- intermetallic Sc3Hf3FeBi2 in P-62m, No. 189: r2SCAN states at the Fermi level 0.37 per eV per atom
- Hg2SbBr in Pmma, No. 51: r2SCAN+rVV10 nearest neighbours (Hg–Sb) 2.69 Å, nearest neighbours (Hg–Br) 2.74 Å
- C4H12N2O10P2V2 in P2_1/c, No. 14: r2SCAN+U+rVV10 mean Bader charge (N) -1.12 e, mean Bader charge (H) 0.24 e, mean Bader charge (V) 2.16 e, mean Bader charge (C) 0.28 e, mean Bader charge (P) 3.89 e, mean Bader charge (O) -1.38 e
- CuMgInTe3 in Cm: r2SCAN+rVV10 shifted to the HSE06 gap refractive index at long wavelengths 2.80, electronic permittivity 7.87, refractive index at 589 nm 3.24, birefringence at long wavelengths 0.078, birefringence at 589 nm 0.481, onset of direct absorption at 1 per μm 1.54 eV